rev-vdW-DF2 gives the reaction Al(C2H5)I* → AlI* + C2H5* on Al/Cu-terminated η2-CuAl(001) (axes b < c < a) a r(Al···C) of the scissile bond in the transition structure of 3.55 Å, an absolute value of the transition-state imaginary frequency, frozen slab of 53 cm-1, a net Bader charge on the adsorbate in the activated complex of -0.93 e and a ZPE difference between transition state and initial state of -0.02 eV.
rev-vdW-DF2 predicts that the reaction Al(CH3CH(CH2)CH3)2(MeCp)* → Al(CH3CH(CH2)CH3)(MeCp)* + CH3CH(CH2)CH3* on Al-terminated D023-ZrAl3(110) has a r(Al···C) of the scissile bond in the transition structure of 2.49 Å, an absolute value of the transition-state imaginary frequency, frozen slab of 103 cm-1, a net Bader charge on the adsorbate in the activated complex of -0.94 e and a ZPE difference between transition state and initial state of -0.01 eV.
rev-vdW-DF2 predicts that *Al(CH3)2Cl decomposition to *Al(CH3)Cl + *CH3 over the Al-terminated (100) facet of RuAl already covered by 22.3 Ru adatoms per nm² (in-plane cell area 1.07 nm²) (remark: the layer has a lower arrangement that the search missed; the surface itself rearranges; the layer rearranges into a lower form than its reference; the layer is metastable; the saddle is mainly another motion than the bond's breaking; further bonds break past the saddle) has a r(Al···C) of the scissile bond in the transition structure of 2.37 Å, an absolute value of the transition-state imaginary frequency, frozen slab of 100 cm-1, a net Bader charge on the adsorbate in the activated complex of 0.30 e and a ZPE difference between transition state and initial state of -0.02 eV.
rev-vdW-DF2 gives the reaction Al(Cp)* → Al* + (Cp)* on Al-terminated Ni2Al3(10-11) a r(Al···C) of the scissile bond in the transition structure of 2.46 Å, an absolute value of the transition-state imaginary frequency, frozen slab of 60 cm-1, a net Bader charge on the adsorbate in the activated complex of -0.55 e and a ZPE difference between transition state and initial state of -0.06 eV.
rev-vdW-DF2 gives decomposition of adsorbed Al(CH3)3 to adsorbed Al(CH3)2 and adsorbed CH3 on Mo(110) with 5.3 preadsorbed I atoms per nm² (in-plane cell area 1.12 nm²) (remark: getting through the layer probably has a higher barrier; DFT didn't follow the whole path) a r(Al···C) of the scissile bond in the transition structure of 2.25 Å, an absolute value of the transition-state imaginary frequency, frozen slab of 95 cm-1, a net Bader charge on the adsorbate in the activated complex of -0.20 e and a ZPE difference between transition state and initial state of -0.01 eV.
rev-vdW-DF2 predicts that the reaction Al(EtCp)I2* → AlI2* + (EtCp)* on Al/Ir-terminated IrAl(110) (remark: further bonds break past the saddle) has a r(Al···C) of the scissile bond in the transition structure of 3.43 Å, an absolute value of the transition-state imaginary frequency, frozen slab of 127 cm-1 and a net Bader charge on the adsorbate in the activated complex of -0.17 e.
rev-vdW-DF2 gives the surface step AlH(CH3)2(ads) → AlH(CH3)(ads) + CH3(ads) on Al/Rh-terminated RhAl(110) with a preadsorbed CH3 coverage of 7.9 nm⁻² (in-plane cell area 1.01 nm²) (remark: the surface itself rearranges; the layer rearranges into a higher form than its reference, and a lower one may exist) a r(Al···C) of the scissile bond in the transition structure of 2.58 Å, an absolute value of the transition-state imaginary frequency, frozen slab of 140 cm-1, a net Bader charge on the adsorbate in the activated complex of 0.25 e and a ZPE difference between transition state and initial state of 0.03 eV.